When Hf2Zr3Al in R32, no. 155 is calculated with PBEsol, the cell parameter a is 5.431 Å and the c lattice constant is 14.83 Å.
We ran PBEsol on a N_{i}^0 center in SrCu2As2 in I4/mmm, no. 139 (25-atom supercell, referenced to the pure elements) and found that its formation energy E_f is 2.28 eV.
We ran LDA on the (100) surface of ordered Zr0.5Ti0.5Si in Pmn2_1, no. 31 (thickness t = 3.7 Å) (remark: doubtful: it includes the strain energy of another functional's geometry) and found that its surface formation energy is 2.25 J/m².
When Hg substituting for In in InGa3Al2N6 in P-4m2 (1 in 4) is calculated with PBE (remark: doubtful), the net spin magnetization integrated over the cell is 0.333 μB and the maximum local spin moment is 0.061 μB.
When a neutral Sc-on-Cd antisite in MgSc4CdAl2 in R-3m (32-atom cell) is calculated with r2SCAN, the DOS near EF (about ±0.4 eV) is 0.787 states/eV per atom.
We ran PBEsol on the (10-11) surface of AgAl4 in R-3m (10.0 Å film) and found that its calculated band-gap energy is 0.00 eV.
When ordered Hf0.25Ti0.75N in Pm-3m, no. 221 is calculated with SevenNet-l3i5 (machine-learned potential), the Voigt–Reuss–Hill shear modulus is 135.7 GPa, the Young's modulus E in the Hill approximation is 349.4 GPa, the TiN–HfN mixing energy (Fm-3m endmembers as reference) is 31.79 meV atom⁻¹, the Voigt-Reuss-Hill Poisson ratio ν_VRH is 0.287, the isotropic aggregate VP is 7.695 km s⁻¹ and the transverse acoustic velocity vT in polycrystalline form is 4.203 km s⁻¹.
When GaAs (zinc-blende, F-43m) is measured, the surface energy is 0.86 J/m² ((110) face). When the (11-20) surface of wurtzite GaAs in P6_3mc, no. 186 (thickness t = 4.0 Å) is calculated with vdW-DF-C09 (remark: doubtful: it includes the strain energy of another functional's geometry), the surface formation energy is 0.65 J/m².
We ran RPBE on an In_{Sc}^0 center in ScAl2InO6 in R3, no. 146 (40-atom supercell, referenced to the pure elements) (remark: doubtful: it includes the strain energy of another functional's geometry) and found that its formation energy E_f is 5.08 eV.
When a Fe_{Ga} center (site 2 of 2) in InGa2N3 in P3m1, no. 156 (on 1 of 8 sublattice sites) is calculated with r2SCAN, the net spin magnetization integrated over the cell is 5 μB and the maximum local spin moment is 3.872 μB.
We ran WC on a Pb_{Sb} center (6-fold site) in a sheet of ordered BiSbS1.5Te1.5 (on 1 of 4 sublattice sites) (remark: doubtful) and found that its electron work function is 6.04 eV.
We ran PBEsol on the (11-20) surface of GeSiCSn in P3m1, no. 156 (thickness t = 3.7 Å) and found that its EA is 4.09 eV.
When the (001) surface of orthorhombic PtSi in Pnma (5.9 Å film) is calculated with r2SCAN, the DOS near EF (about ±0.2 eV) is 0.499 states/eV per atom.
We ran r2SCAN on a Zr_{W} center in WMo2 in P-3m1, no. 164 (on 1 of 9 sublattice sites) and found that its substitution energy E_sub is -0.05 eV.
We ran r2SCAN+D3(BJ) on the (11-20) surface of ordered Mg0.2Cd0.8Se in R3m, no. 160 (thickness t = 4.4 Å) (remark: doubtful: it includes the strain energy of another functional's geometry) and found that its surface formation energy is 0.43 J/m².
We ran PBEsol on a (0001) film of Al2O3 (slab thickness of about 9 Å) and found that its calculated lowest direct band-gap energy E_dir is 4.905 eV.
We ran HSE06 on cubic Na3SbSe4 in I-43m (remark: doubtful) and found that its calculated maximum gap around the Fermi energy is 1.849 eV.
When ordered Sn0.1875Si0.3125Ge0.5 in P1, no. 1 is calculated with HSEsol, the calculated maximum gap around the Fermi energy is 0.581 eV and the calculated energy separation between the highest filled and lowest empty states is 0.581 eV.
When Mg2Cd2Zn8O11Cl in P1 is calculated with PBEsol, the calculated maximum gap around the Fermi energy is 0.791 eV and the calculated energy separation between the highest filled and lowest empty states is 0.000 eV.
We ran PET-OMAD-S (machine-learned potential) on the (11-20) surface of Ge4Si3C in P3m1, no. 156 (thickness t = 5.7 Å) and found that its surface formation energy is 0.86 J/m².
In experiments on WS2 (P63/mmc), the band gap is 1.4 eV (bulk, indirect). We ran PBE0 on 2H-WS2 in P63/mmc and found that its calculated maximum gap around the Fermi energy is 2.348 eV and its calculated energy separation between the highest filled and lowest empty states is 2.348 eV.
We ran PBEsol on the (110) surface of NaCl-type ScBi (thickness t = 14.7 Å) and found that its surface formation energy is 1.04 J/m².
We ran PBEsol on the (001) surface of B20 PtAl in P213 (12.2 Å film) and found that its DOS near EF (about ±0.2 eV) is 0.244 states/eV per atom.
We ran HSE06@PBE on the (001) surface of LuAgSe2 in P2_12_12_1, no. 19 (thickness t = 6.7 Å) and found that its EA is 3.48 eV.
We ran PBE0@PBE on a sheet of ordered W0.5Mo0.5O3 in Pmc2_1, no. 26 (2L) and found that its calculated band-gap energy is 2.91 eV.
When a V_{Ta}^0 center in NaTaN2 in R-3m, no. 166 (supercell size: 28 atoms) is calculated with PBEsol (remark: doubtful: the moment doesn't fit the electron count, so bands are partly filled on this k-mesh), the net spin magnetization integrated over the cell is 2.337 μB and the maximum local spin moment is 0.192 μB.
We ran r2SCAN+rVV10 on a neutral Ir vacancy in SrIrP in P213 (24-atom cell, from the pure elements) (remark: doubtful: it includes the strain energy of another functional's geometry) and found that its formation energy E_f is 1.88 eV.
We ran MACE-MPA-0 (machine-learned potential) on SnSi2S3O3 in P1, no. 1 and found that its Voigt–Reuss–Hill shear modulus is 18.67 GPa, its Young's modulus E in the Hill approximation is 47.13 GPa, its max. Γ phonon freq. (computed cell) is 872.3 cm-1, its SnSi2O6–SnSi2S6 mixing energy (C2 endmembers as reference) is 65.66 meV atom⁻¹, its Voigt-Reuss-Hill Poisson ratio ν_VRH is 0.262 and its isotropic aggregate VP is 4.346 km s⁻¹.
We ran PBEsol on a Ga_{As}^0 center (site 3 of 3) in ordered Ga0.5Al0.5P0.25As0.75 in P1, no. 1 (supercell size: 32 atoms) and found that its maximum local spin moment is 0.009 μB.
When the (11-20) surface of FeNi in P-6m2, no. 187 (thickness t = 8.8 Å) is calculated with PBE, the electron work function is 4.27 eV.
When a sheet of SnSSe in P3m1, no. 156 (3L) is calculated with LDA, the energy of cleavage is 0.21 J/m².
We ran PET-MAD-S 1.6 (machine-learned potential) on the (10-10) surface of Sc2AlN3 in P-3m1, no. 164 (thickness t = 5.4 Å) and found that its surface formation energy is 2.91 J/m².